Computed values

* Ta<sub>2</sub>P<sub>5</sub> in Pnma, no. 62: r²SCAN distance between nearest phosphorus atoms 2.15 angstrom, shortest Ta–P bond length 2.51 angstrom
* RuRh<sub>7</sub> in Fm-3m, no. 225: r²SCAN distance between nearest rhodium atoms 2.68 angstrom, shortest Ru–Rh bond length 2.68 angstrom
* Ti<sub>8</sub>Sn<sub>4</sub>ON<sub>3</sub> in P-3m1, no. 164: r²SCAN shortest Ti–N bond length 2.10 angstrom, shortest Ti–O bond length 2.12 angstrom, shortest Ti–Sn bond length 2.90 angstrom
* Ca<sub>2</sub>Ni<sub>3</sub>Ge<sub>2</sub> in Pmma, no. 51: r²SCAN shortest Ni–Ge bond length 2.32 angstrom, shortest Ca–Ni bond length 2.75 angstrom, shortest Ca–Ge bond length 3.04 angstrom
* Cs2BaTlSb2 in Pmc21: r2SCAN+rVV10 shortest Tl–Sb bond length 3.10 angstrom, shortest Ba–Sb bond length 3.51 angstrom, shortest Cs–Sb bond length 3.69 angstrom
* Li<sub>3</sub>Sc<sub>2</sub>PuTe<sub>6</sub> in C2/m, no. 12: r2SCAN+rVV10 shortest Li–Te bond length 2.91 angstrom, shortest Sc–Te bond length 2.94 angstrom, shortest Pu–Te bond length 3.10 angstrom
* SrYMnS<sub>4</sub> in P-1, no. 2: r²SCAN shortest Mn–S bond length 2.33 angstrom, shortest Y–S bond length 2.72 angstrom, shortest Sr–S bond length 2.91 angstrom
* Cs<sub>2</sub>LiBi in Cmcm, no. 63: r2SCAN+rVV10 shortest Li–Bi bond length 2.74 angstrom, distance between nearest cesium atoms 3.93 angstrom